Simulation summary

Crystal	Space group	Method	Remark	Energy of mixing from ScSe and PbSe in the Fm-3m structure [meV/atom]
cubic ScPb3Se4	Pm-3m	PET-OMAD-S (machine-learned potential)	doubtful: the cell and its end members may not have kept one structure	121.2